DFT results

SrZrSi3O9 [P-6c2]; r2SCAN shifted to the HSE06 gap; direct optical absorption onset E_onset at 1 μm⁻¹: 6.77 eV; calculated optical absorption onset relative to Eg: 0.25 eV; direct optical absorption onset E_onset at 10 μm⁻¹: 7.09 eV; coefficient of direct absorption for 589 nm light: 0.00 per μm; theoretical maximum power conversion efficiency of a 0.5 μm thick solar cell from direct absorption: 0.0 %
CaRuIrB2 [I-4m2]; r2SCAN meta-GGA; elastic stiffness C11: 295 GPa; elastic stiffness C12: 82.9 GPa; elastic stiffness C13: 36.2 GPa; elastic stiffness C33: 130 GPa; elastic stiffness C44: 23.3 GPa; elastic stiffness C66: 155 GPa